Computed values

## ReSSe (space group R3m, No. 160)
LDA (VWN) results
density of states within about 0.2 eV of the Fermi level: 0.679 states/eV per atom
mean Fermi velocity: 3.581 10⁵ m/s

## NiPt₃GeSi₃ (space group Pm, No. 6)
r²SCAN+rVV10 results
remark: doubtful: it includes the strain energy of another functional's geometry
formation energy: -0.6 eV per atom